First-principles data

r²SCAN gives Ti2NbTe4 (space group C2/m) (+2.25% biaxial strain in the (001) plane, other dimensions held) a net spin moment of 0.4 Bohr magnetons per atom.

r²SCAN gives Mn2Rh3Sb (space group P-3m1) (+3% biaxial strain in the (0001) plane) a net spin moment of 1.7 Bohr magnetons per atom.

LDA predicts that Ti4WCu3 (space group P4/mmm) has a net spin moment of 0.2 Bohr magnetons per atom.

TPSS predicts that Rb2CsRuF6 (space group Fm-3m) has a net spin moment of 0.1 Bohr magnetons per atom.